Calculated properties

CoIn4Sc5 in P4/mmm by r2SCAN → colour CIELAB (L*) 75, colour CIELAB (a*) -1, colour CIELAB (b*) -3, colour CIELAB (C*) 3
Ag6Sb2Sr in P4/mmm by r2SCAN → colour CIELAB (L*) 73, colour CIELAB (a*) -3, colour CIELAB (b*) -2, colour CIELAB (C*) 4
BaPSc in P4/nmm by r2SCAN+rVV10 → colour CIELAB (L*) 58, colour CIELAB (a*) -1, colour CIELAB (b*) 2, colour CIELAB (C*) 2
AgPd8Zn2 in C2/m by r2SCAN → colour CIELAB (L*) 83, colour CIELAB (a*) 1, colour CIELAB (b*) 5, colour CIELAB (C*) 5